First-principles data

Task: estimate the LC-ωPBE-D3(BJ)/SMD//B3LYP-D4 result for Si–N bond cleavage by aqueous H₂F₃⁻ in the silicon nitride cluster model Si(NHSiH₃)(NH₂)₂-NHSiH₃ (3 further explicit waters, etchant at 1 mol/L, associative path) (remark: this method missed its lab check).
Answer: Gibbs energy of the reactant complex relative to the separated reactants (25 °C) 0.8 kJ/mol, Gibbs energy of the first transition state relative to the separated reactants (Si-F forms, 25 °C) 28.4 kJ/mol, Gibbs energy of the first intermediate relative to the separated reactants (adduct, 25 °C) -36.5 kJ/mol, Gibbs energy of the second transition state relative to the separated reactants (2 H transfers, 25 °C) -25.3 kJ/mol, Gibbs energy of the second intermediate relative to the separated reactants (adduct, 25 °C) -53.0 kJ/mol and Gibbs energy of the third transition state relative to the separated reactants (Si-F forms, 25 °C) -10.6 kJ/mol

Task: estimate the PBEsol on HSE06 geometries result for C on O's site next to Sr on Hf's site in monoclinic HfO2 (P21/c) (charge -1, spin 1/2, on the O site with 3 Hf at a mean 2.08 Å, about C1 symmetry, nucleus: O with 3 Hf at 2.06 to 2.09 Å, 2.75 Å from the atom with the most spin).
Answer: isotropic ¹⁷O hyperfine coupling a -12.4 MHz, axial ¹⁷O hyperfine coupling b (A∥ = a + 2b) -5.29 MHz, quadrupole coupling eQVzz/h of ¹⁷O 0.72 MHz and net spin on the atom (in its Voronoi cell) 0.036 electrons

Task: estimate the DD-r2SCAN result for substitutional tellurium paired with substitutional zinc in diamond cubic Si (in its lowest form at each charge).
Answer: relaxation volume (charge 0) 13.7 Å³, slope of the formation energy with tensile biaxial strain in the (001) plane (charge 0) -107 meV/%, slope of the formation energy with tensile strain under uniaxial stress along [110] (charge 0, minimum over orientations) -56 meV/% and slope of the formation energy with tensile strain under uniaxial stress along [110] (charge 0, maximum over orientations) -45 meV/%

Q: What does HSE give for Cd on Ga's site next to Sn on Ga's site in wurtzite GaN (P63mc) (charge +1, spin 1/2, about Cs symmetry, nucleus: N with 3 Ga at 1.90 to 1.92 Å and 1 Cd at 2.13 Å, 3.57 Å from the atom with the most spin, mean of 2 alike)?
A: The isotropic ¹⁴N hyperfine coupling a is 1.80 MHz, the axial ¹⁴N hyperfine coupling b (A∥ = a + 2b) is 3.07 MHz, the quadrupole coupling eQVzz/h of ¹⁴N is 0.68 MHz, the field-gradient asymmetry η is 0.83, the net spin on the atom (in its Voronoi cell) is 0.057 electrons and the net s spin on the atom (in its PAW sphere) is 0.001 electrons.

Q: What does optB88-vdW//rev-vdW-DF2 give for adsorbed SiCl₃OCH(CH₃)₂ splitting into adsorbed CH₃CH(CH₃)O and SiCl₃ on the C54-TiSi₂(131) slab (Si/Ti-terminated, axes a < b < c) (remark: not checked against measurements)?
A: The reaction energy (each species adsorbed separately) is -1.77 eV.

Q: What does HSE06 on r2SCAN geometries give for an In atom (bonded to 6 O; 3.88 Å from the defect) at interstitial H (charge -1; as H on metal; nearest metals In at 1.7 Å, In at 2.0 Å, In at 3.1 Å, In at 3.5 Å and Ga at 3.7 Å) in amorphous In-Ga-Zn-O (In:Ga:Zn = 10:1:1) (remark: such values missed their lab check, which had only other elements; a learned potential made the glass; usually not the lowest form at this charge)?
A: The quadrupole coupling C_Q of ¹¹⁵In is 189 MHz.

Task: estimate the r²SCAN result for diffusion of the pair of substitutional Ru and a vacancy on Al sites along the Σ3 (112)[1-10] symmetric tilt grain boundary in L12 Al3Sc (remark: not checked against measurements).
Answer: migration barrier (along [1-10]) 1.61 eV, migration barrier (along [11-1]) 1.85 eV, migration barrier in the easiest direction minus the bulk's -0.42 eV and migration barrier in the easiest direction minus the bulk's, plus the segregation energy -1.05 eV

Q: What does r²SCAN give for tetragonal (P42/nmc) ZrO2 (clamped to the polar phase's (101) plane at -2% biaxial strain, in its own lowest orientation) (remark: the same calculation in r2SCAN+rVV10 missed its lab check)?
A: The energy relative to the polar Pca21 film is 29.0 meV per formula unit.

Task: estimate the r²SCAN result for Pd in solid solution in iridium silicide (IrSi) (Pnma) (rich limits set by the pure elements or spontaneous vacancies, ignoring other compounds) (remark: this method missed its lab check; this route is in doubt).
Answer: equilibrium activation energy of diffusion by Ir vacancies, from its most stable site (Ir-rich) 4.93 eV, equilibrium activation energy of diffusion by Si vacancies, from its most stable site (Ir-rich) 3.98 eV, equilibrium activation energy of diffusion by Ir vacancies, from its most stable site (Si-rich) 3.47 eV and equilibrium activation energy of diffusion by Si vacancies, from its most stable site (Si-rich) 8.37 eV

Task: estimate the r2SCAN with HSE06 band edges result for a platinum atom occupying a carbon lattice site in Si₂CN₄ (Aea2) (remark: such peaks were too low in GaN).
Answer: emission peak if radiative (hole capture at charge -1) 1.86 eV

Q: What does HSE06 ΔSCF on r2SCAN+rVV10 geometries give for a surface In atom (bonded to 3 P, and to C of the adsorbate; level with the adsorbate-free surface's top heavy atom) beside the adsorbed product of the step InMe3 → InMe2* + Me* on InP(110) (clean surface) (coverage 0.68 per nm²) (remark: its lab check passed, but had no case like this; its calibration, in a metal, may not carry over; the product may have lower forms)?
A: The core-level In 3d5/2 binding energy (from the vacuum level of the adsorbate-free surface, calibrated to one measured line) is 448.79 eV.

Task: estimate the r²SCAN result for an O atom (bonded to 1 In and 2 Ga at 1.86 to 2.17 Å) in indium gallium oxide (amorphous, 1 In per 5 Ga) (defect-free, quenched sample 8) (remark: such values missed their lab check; a learned potential made the glass).
Answer: quadrupole coupling C_Q of ¹⁷O 4.40 MHz and field-gradient asymmetry η 0.62